DFT results

r²SCAN predicts that RbMgRhF6 (Imma) has a stiffness coefficient c11 of 90.7 GPa, a stiffness coefficient c12 of 27.6 GPa, a stiffness coefficient c13 of 20.2 GPa, a stiffness coefficient c22 of 114 GPa, a stiffness coefficient c23 of 39.6 GPa and a stiffness coefficient c33 of 79.6 GPa.

r²SCAN predicts that MnRh2Ir5 (I4/mmm) has a bulk modulus of 305 GPa.

HSE predicts that LiScPuCl6 (P-31c) has a theoretical energy gap of 0.8 eV.

r²SCAN gives CaMg14Hf (P4/mmm) a 450 nm reflectance of 78 %, a 550 nm reflectance of 77 %, a 633 nm reflectance of 77 % and a 650 nm reflectance of 78 %.